Calculated properties

Q: What does DFT (r2SCAN) give for substitutional Th at the Σ9 (221)[1-10] symmetric tilt grain boundary of fcc Ir (one Th atom per 0.45 nm² of boundary, pulled along its normal at 0 K with the lateral lattice held, 76-site bicrystal 5.4 Å across at its narrowest with boundaries 13 Å apart, strain counted from the clean bicrystal's length, tension positive) (remark: not fully relaxed; a rearranged structure's, as it has already given way in part)?
A: The normal traction at 18% strain is 14.8 GPa and the normal traction at 21% strain is 13.5 GPa.

Q: What does DFT-PBEsol give for migration of the complex of substitutional Ag and a vacancy on Ru sites along the Σ3 (112) symmetric tilt grain boundary about [1-10] in CsCl-structured RuAl (remark: not checked against measurements; a path might leave an antisite behind)?
A: The migration barrier Em, [11-1] direction is 3.23 eV, the migration barrier along the easiest direction, referenced to bulk is 0.24 eV and the migration barrier in the easiest direction minus the bulk's, plus the segregation energy is -0.47 eV.

Task: estimate the HSE06 on r2SCAN geometries result for a Zn atom (bonded to 4 O at 1.85 to 2.35 Å) in amorphous In-Ga-Zn oxide (In:Ga:Zn = 2:1:3) (defect-free, quenched sample 7) (remark: such values missed their lab check; a learned potential made the glass).
Answer: ⁶⁷Zn quadrupolar coupling constant C_Q 50.2 MHz

Task: estimate the r2SCAN molecular dynamics result for one impact of a neutral 25 eV Ar atom on TiN(111), with a full layer of O in the places of the next N (incident along the normal, on a line that passes 0.46 Å from O 0.9 Å above the top and 1.34 Å from Ti at the top, slab at 0 K, depths below the host's highest atom, negative above it) (remark: one trajectory, not a mean).
Answer: projectile kinetic energy Ek at time 68.5 fs 0.74 eV, projectile kinetic energy Ek at time 93.5 fs 1.96 eV, projectile kinetic energy Ek at time 113.1 fs 2.39 eV, projectile kinetic energy Ek at time 132.7 fs 2.58 eV, projectile kinetic energy Ek at time 151 fs 2.82 eV and projectile kinetic energy Ek at time 169.3 fs 2.87 eV

Q: What does PBEsol at r2SCAN's lattice give for Si on La's site next to Sr on La's site in hexagonal La2O3 in P-3m1 (charge 0, C1 but nearly Cs symmetry, local vibrational mode: the highest of 4, mainly a stretch of O-Si) (remark: its lab check passed, but had no case like this)?
A: The harmonic frequency is 838 1/cm.

Task: estimate the DFT (r2SCAN) result for an O atom (bonded to 4 In at 2.10 to 2.26 Å) in amorphous indium-zinc oxide (5:1 In:Zn) (defect-free, quenched sample 7) (remark: such values missed their lab check; a learned potential made the glass).
Answer: NQCC C_Q for ¹⁷O 2.60 MHz and quadrupole asymmetry parameter η 0.47

Q: What does r2SCAN+rVV10 give for a single Zn adatom on Pd(100) (remark: this method missed its lab check on barriers; the slab's magnetism may be an artefact)?
A: The lowest-barrier direction's hop activation energy is 0.774 eV and the activation energy for adatom exchange with a surface atom is 0.911 eV.

Q: What does DFT (r2SCAN) give for a Zn atom (bonded to 4 O at 1.95 to 1.98 Å) in amorphous In-Zn oxide (In:Zn = 1:3) (defect-free, quenched sample 5) (remark: such values missed their lab check; a learned potential made the glass)?
A: The ⁶⁷Zn quadrupolar coupling constant C_Q is -10.5 MHz and the quadrupole asymmetry parameter η is 0.79.

Task: estimate the HISS result for an interfacial As dangling bond backed by three Ga, with Cl added, in HfO2/GaAs(110) (1.1 Å into the GaAs from interface 2, the lower (110) face of GaAs against HfO2) (remark: one site in one model; the site was built around H, so may be tight; a lower structure may be missing; the passivant doesn't stay bonded at the defect; the defect moves or rebonds away from this site; its depth differs with its charge; not checked against measurements).
Answer: passivation reaction energy relative to Cl2 molecules, with the Fermi level at GaAs midgap (negative if exothermic) -1.73 eV and passivation energy ΔE_pass with HCl as precursor and 1/2 H2 as by-product (negative = exothermic), EF at midgap of GaAs -0.71 eV

Task: estimate the RPBE result for the Ag atom at the [1-210]-axis symmetric tilt grain boundary on the (20-21) plane of hcp Ru (one solute atom per 0.72 nm²) (remark: the same calculation in r2SCAN missed its lab check).
Answer: impurity segregation energy from substitutional solution in bulk ruthenium, energetically most favourable site (negative if bound) -0.96 eV

Task: estimate the HISS result for H interstitial in amorphous In-Sn-O (In:Sn = 5:1) (155-atom sample no. 6) (remark: a learned potential made the glass; the activation energy is too high, to judge by measurements on In-Ga-Zn oxides).
Answer: long-range Em from the lowest-energy site in the +1 charge state 1.53 eV

Task: estimate the result of a mean-field microkinetic model on optB88-vdW//rev-vdW-DF2 (worse than guessing on published processes) for Co on Co(0001) by thermal ALD, CoCp(CO)2 pulse then N2O pulse (doses: 10 Pa for 2 s then 100 Pa for 10 s, with 5 s purges) (remark: this model missed its lab check; the model has no sink for the precursor's carbon, so any that stays limits growth; no sign that the precursor is stable; the window has gaps).
Answer: upper bound of the ALD temperature window, 50–400 °C scan 400 °C

Task: estimate the HSE06-D3(BJ)//r2SCAN+rVV10 result for the reaction Si-H* + GaEt3 → Si-Et* + GaHEt2 (ligand's swap with surface hydrogen) on (2×1) dimer reconstruction of silicon (100) bearing one chemisorbed hydrogen atom on each dimer atom (1.18 nm² cell) (remark: its k-points omit Γ, so the gap may be too wide).
Answer: slab LUMO energy relative to vacuum after the reaction step (any gaseous product removed) -3.18 eV

Task: estimate the hybrid DFT (HSE06) result for arsenic at the nitrogen position adjacent to iron at the gallium position (As_{N}–Fe_{Ga}) in GaN (charge +2, spin 5/2, about Cs symmetry, nucleus: Ga with 4 N at 1.95 to 1.96 Å, 5.81 Å from the atom with the most spin) (remark: a state with opposed spins is lower; not HSE06's ground state).
Answer: CQ(⁶⁹Ga) 3.96 MHz, η 0.87, spin-up minus spin-down electron count in the atom's Voronoi cell -0.001 electrons, net s-electron spin within the atom's projector augmented-wave sphere -0.001 electrons, p-projected spin magnetization within the atom's PAW sphere 0.001 electrons and integrated d spin density inside the atomic PAW sphere 0.001 electrons

Q: What does DFT (r2SCAN) give for substitutional W on the Si site at the Si core of a Lomer dislocation in SiC in F-43m (Burgers vector 1/2⟨110⟩, line along ⟨110⟩, glide plane (001), core structure: 5/7 ring, one defect per 12.3 Å of line) (remark: this method missed its lab check in Si; the crystal between the cell's cores is strongly sheared)?
A: The defect–dislocation binding energy at midgap EF, q = +2 at the core and q = +1 in the bulk, positive for attraction is 1.36 eV, the binding energy to the dislocation in charge state +2 (positive = attractive) is 1.40 eV, the binding energy to the dislocation in charge state +1 (positive = attractive) is 1.39 eV and the binding energy to the dislocation in charge state 0 (positive = attractive) is 1.50 eV.

Task: estimate the PBEsol on HSE06 geometries result for Ag on Zn's site next to Na on Zn's site in wurtzite ZnO in P63mc (charge 0, spin 1, about Cs symmetry, nucleus: Zn with 4 O at 1.95 to 2.01 Å, 3.25 Å from the atom with the most spin, mean of 2 alike).
Answer: CQ(⁶⁷Zn) 9.20 MHz and spin-up minus spin-down electron count in the atom's Voronoi cell 0.011 electrons